{"compound": "gas-phase reaction SnCl4 + HF → SnFCl3 + HCl", "method": "CCSD(T)//PBE0-D3(BJ)", "remark": "not checked against measurements", "reaction enthalpy at 298 K [kJ/mol]": 32.9}
{"compound": "the gas-phase reaction Al(OtBu)3 + NH3 → Al(NH2)(OtBu)2 + tBuOH", "method": "ωB97M-V//PBE0-D3(BJ)", "remark": "not checked against measurements", "reaction enthalpy at 298 K [kJ/mol]": 50.9, "Gibbs energy of reaction at 298 K and 1 bar [kJ/mol]": 37, "Gibbs energy of reaction at 500 K and 1 bar [kJ/mol]": 24, "Gibbs energy of reaction at 700 K and 1 bar [kJ/mol]": 11}
{"compound": "gas-phase reaction AlMe2Cl + H2O → AlMe2(OH) + HCl", "method": "ωB97M-V//PBE0-D3(BJ)", "remark": "not checked against measurements", "reaction enthalpy at 298 K [kJ/mol]": 29.1, "Gibbs energy of reaction at 298 K and 1 bar [kJ/mol]": 29, "Gibbs energy of reaction at 500 K and 1 bar [kJ/mol]": 29, "Gibbs energy of reaction at 700 K and 1 bar [kJ/mol]": 28}
{"compound": "gas-phase reaction cyclo[C(CH3)CH2CH2CHCHCH] → cyclo[C(CH3)CHCH2CHCHCH] + H", "method": "RPBE//PBE0-D3(BJ)", "remark": "not checked against measurements", "reaction enthalpy at 298 K [kJ/mol]": 285.6}
{"compound": "gas-phase reaction RhCl(PF3)2 + NH3 → Rh(NH2)(PF3)2 + HCl", "method": "CCSD(T)//PBE0-D3(BJ)", "remark": "not checked against measurements", "reaction enthalpy at 298 K [kJ/mol]": 78.2}
{"compound": "gas-phase oxidative addition of H₂O to IrCl(CO)₂ to form IrH(OH)Cl(CO)₂", "method": "PW6B95-D3(BJ)//ωB97X-D3(BJ)", "remark": "the same calculation in ωB97M-V missed its lab check on transition metals' reaction enthalpies", "reaction enthalpy at 298 K [kJ/mol]": -29.4}
{"compound": "the gas-phase reaction Mo(N(CH3)2)4 → MoH(N(CH3)2)3 + CH3NCH2", "method": "ωB97M-V//PBE0-D3(BJ)", "remark": "not checked against measurements; a ground state's spin is unsure", "reaction enthalpy at 298 K [kJ/mol]": 176.1}
{"compound": "gas-phase reaction Ge(NHtBu)4 → Ge(NH2)(NHtBu)3 + Me2C=CH2", "method": "ωB97M-V//PBE0-D3(BJ)", "remark": "not checked against measurements", "reaction enthalpy at 298 K [kJ/mol]": 59.8, "Gibbs energy of reaction at 298 K and 1 bar [kJ/mol]": 1, "Gibbs energy of reaction at 500 K and 1 bar [kJ/mol]": -41, "Gibbs energy of reaction at 700 K and 1 bar [kJ/mol]": -82}
{"compound": "gas-phase reaction InH2Cl → InH + HCl", "method": "CCSD(T)//PBE0-D3(BJ)", "remark": "not checked against measurements", "reaction enthalpy at 298 K [kJ/mol]": 113.0}
{"compound": "the gas-phase insertion SiH3N(CH3)2 + SiCl2 → CH3N(CH3)SiH2SiHCl2", "method": "ωB97M-V//ωB97X-D3(BJ)", "reaction enthalpy at 298 K [kJ/mol]": -128.2, "Gibbs energy of reaction at 100 °C and 1 bar [kJ/mol]": -63.0, "Gibbs energy of reaction at 200 °C and 1 bar [kJ/mol]": -44.5, "Gibbs energy of reaction at 300 °C and 1 bar [kJ/mol]": -26.1, "Gibbs energy of reaction at 400 °C and 1 bar [kJ/mol]": -7.8}
{"compound": "protolytic elimination of H₂ from SiHCl₃ + CH₃CH(CH₃)OH to form SiCl₃OCH(CH₃)₂ in the gas phase", "method": "ωB97M-V//ωB97X-D3(BJ)", "reaction enthalpy at 298 K [kJ/mol]": -110.1, "Gibbs energy of reaction at 100 °C and 1 bar [kJ/mol]": -88.3, "Gibbs energy of reaction at 200 °C and 1 bar [kJ/mol]": -81.9, "Gibbs energy of reaction at 300 °C and 1 bar [kJ/mol]": -75.7, "Gibbs energy of reaction at 400 °C and 1 bar [kJ/mol]": -69.6}
{"compound": "gas-phase reaction SiCl(CH3)3 + cyclo[NHSiH2NHSiH2] → Si(CH3)3(cyclo[NSiH2NHSiH2]) + HCl", "system": "second reactant: a molecular model of a silazane ring of two Si; surface modeled: silicon nitride", "method": "PW6B95-D3(BJ)//ωB97X-D3(BJ)", "remark": "not checked against measurements; a structure keeps a stray imaginary mode", "reaction enthalpy at 298 K [kJ/mol]": 29.2}
{"compound": "gas-phase reaction GeH3(OMe) → GeH2 + MeOH", "method": "r2SCAN-D4//PBE0-D3(BJ)", "remark": "not checked against measurements", "reaction enthalpy at 298 K [kJ/mol]": 186.8}
{"compound": "gas-phase insertion pathway from SiHCl₃ + SiCl₂ to SiHCl₂SiCl₃", "method": "PBE0-D3(BJ)//ωB97X-D3(BJ)", "reaction enthalpy at 298 K [kJ/mol]": -150.1}
{"compound": "the gas-phase reaction cyclo[CH(CH3)CH2CH2CH2CH2] → cyclo[CH2CH2CH2CH2CH] + CH3", "method": "CCSD(T)//PBE0-D3(BJ)", "reaction enthalpy at 298 K [kJ/mol]": 358.2}
{"compound": "gas-phase reaction PH2(NEt2) → PH3 + EtN=CHMe", "method": "ωB97M(2)//PBE0-D3(BJ)", "remark": "not checked against measurements", "reaction enthalpy at 298 K [kJ/mol]": 56.2}
{"compound": "gas-phase reaction Ge2H6 → GeH(GeH3) + H2", "method": "ωB97M(2)//PBE0-D3(BJ)", "remark": "not checked against measurements", "reaction enthalpy at 298 K [kJ/mol]": 163.3}
{"compound": "the gas-phase reaction Pt(MeCp)(CH3)3 → Pt(CH3)2 + cyclo[C(CH3)CH(CH3)CHCHCH]", "method": "ωB97M(2)//PBE0-D3(BJ)", "remark": "not checked against measurements", "reaction enthalpy at 298 K [kJ/mol]": 174.8}
{"compound": "gas-phase reaction AlH2(acac) → AlH(CH3C(O)CHC(CH2)O) + H2", "system": "acac: acetylacetonate", "method": "RPBE//PBE0-D3(BJ)", "remark": "the same calculation in ωB97M-V missed its lab check", "reaction enthalpy at 298 K [kJ/mol]": 105.7}
{"compound": "gas-phase reaction Al(CH3CH(CH2)CH3)2(EtCp) → Al(CH3CH(CH2)CH3)2 + EtCp", "method": "ωB97M(2)//PBE0-D3(BJ)", "remark": "not checked against measurements", "reaction enthalpy at 298 K [kJ/mol]": 344.0}
{"compound": "gas-phase reaction SnMe3(vinyl) → SnHMe3 + C2H2", "method": "ωB97M-V//PBE0-D3(BJ)", "remark": "not checked against measurements", "reaction enthalpy at 298 K [kJ/mol]": 158.0, "Gibbs energy of reaction at 298 K and 1 bar [kJ/mol]": 119, "Gibbs energy of reaction at 500 K and 1 bar [kJ/mol]": 90, "Gibbs energy of reaction at 700 K and 1 bar [kJ/mol]": 61}
{"compound": "the gas-phase reaction WOCl4 + H2O → WOCl3(OH) + HCl", "method": "CCSD(T)//PBE0-D3(BJ)", "remark": "not checked against measurements", "reaction enthalpy at 298 K [kJ/mol]": 0.0}
{"compound": "gas-phase ligand exchange AlH(CH3)2 + AlH(CH3)2 → AlH2(CH3) + Al(CH3)3", "method": "PW6B95-D3(BJ)//ωB97X-D3(BJ)", "remark": "not checked against measurements", "reaction enthalpy at 298 K [kJ/mol]": 0.7}
{"compound": "the gas-phase reaction CH3CH(CH3)OH → CH3C(CH3)OH + H", "method": "r2SCAN+rVV10//PBE0-D3(BJ)", "remark": "not checked against measurements", "reaction enthalpy at 298 K [kJ/mol]": 364.9}
{"compound": "the gas-phase ligand exchange Ti(N(CH3)2)4 + SiH2Cl2 → Ti(N(CH3)2)3Cl + SiH2ClN(CH3)2", "method": "ωB97M-V//ωB97X-D3(BJ)", "remark": "not checked against measurements", "reaction enthalpy at 298 K [kJ/mol]": -87.4, "Gibbs energy of reaction at 100 °C and 1 bar [kJ/mol]": -88.4, "Gibbs energy of reaction at 200 °C and 1 bar [kJ/mol]": -88.9, "Gibbs energy of reaction at 300 °C and 1 bar [kJ/mol]": -89.5, "Gibbs energy of reaction at 400 °C and 1 bar [kJ/mol]": -90.0}
{"compound": "gas-phase reaction Ge(OtBu)4 → Ge(OH)(OtBu)3 + Me2C=CH2", "method": "ωB97M(2)//PBE0-D3(BJ)", "remark": "not checked against measurements", "reaction enthalpy at 298 K [kJ/mol]": 69.3}
{"compound": "gas-phase reaction Nb(NtBu)(NEt2)3 + NH3 → Nb(NtBu)(NH2)(NEt2)2 + HNEt2", "method": "ωB97M-V//PBE0-D3(BJ)", "remark": "not checked against measurements", "reaction enthalpy at 298 K [kJ/mol]": 6.8, "Gibbs energy of reaction at 298 K and 1 bar [kJ/mol]": -6, "Gibbs energy of reaction at 500 K and 1 bar [kJ/mol]": -18, "Gibbs energy of reaction at 700 K and 1 bar [kJ/mol]": -30}
{"compound": "the gas-phase silylation ZrCl4 + Si2H6 → Zr(SiH3)Cl3 + SiH3Cl", "method": "PW6B95-D3(BJ)//ωB97X-D3(BJ)", "remark": "not checked against measurements", "reaction enthalpy at 298 K [kJ/mol]": 109.6}
{"compound": "the gas-phase reaction BiCl3 + NH3 → BiCl2(NH2) + HCl", "method": "ωB97M(2)//PBE0-D3(BJ)", "remark": "not checked against measurements", "reaction enthalpy at 298 K [kJ/mol]": 77.2}
{"compound": "exchange reaction InF₃(g) + Al(CH₃)₃(g) → In(CH₃)F₂(g) + Al(CH₃)₂F(g)", "method": "ωB97M-V//ωB97X-D3(BJ)", "remark": "not checked against measurements", "reaction enthalpy at 298 K [kJ/mol]": -168.1, "Gibbs energy of reaction at 100 °C and 1 bar [kJ/mol]": -175.3, "Gibbs energy of reaction at 200 °C and 1 bar [kJ/mol]": -177.1, "Gibbs energy of reaction at 300 °C and 1 bar [kJ/mol]": -178.8, "Gibbs energy of reaction at 400 °C and 1 bar [kJ/mol]": -180.4}
{"compound": "the gas-phase reaction BiH2Me → BiH + CH4", "method": "r2SCAN-D4//PBE0-D3(BJ)", "remark": "not checked against measurements; spin-orbit coupling is treated only roughly", "reaction enthalpy at 298 K [kJ/mol]": -31.8}
{"compound": "gas-phase reaction V(OtBu)4 + H2O → V(OH)(OtBu)3 + tBuOH", "method": "r2SCAN-D4//PBE0-D3(BJ)", "remark": "not checked against measurements", "reaction enthalpy at 298 K [kJ/mol]": 20.7}